First-principles data

When tetragonal (P42/nmc) HfO2 with Gd on 6.25% of the cation sites and compensating vacancies on 1.56% of the O sites (clamped to the polar phase's (111) plane at +2% biaxial strain, in its own lowest orientation, one quasi-random Hf30Gd2O63 cell) is calculated with DFT-LDA (remark: the same calculation in r2SCAN+rVV10 missed its lab check; the tetragonal cell is distorted, and is tetragonal only on average), the ΔE vs. polar Pca21 film is 1.8 meV per formula unit. We ran HSE06 on r²SCAN+rVV10 geometries on Ba-doped m-Hf<sub>0.5</sub>Zr<sub>0.5</sub>O<sub>2</sub> (P21/c), 3.12 cat% Ba, with 1.56% compensating O vacancies (coherent with the (001) plane of the polar phase at 0% biaxial strain, in its own most stable orientation, one SQS supercell (Zr<sub>16</sub>Hf<sub>15</sub>BaO<sub>63</sub>)) (remark: not checked against measurements) and found that its ΔE vs. polar Pca21 film is -39.4 meV per formula unit.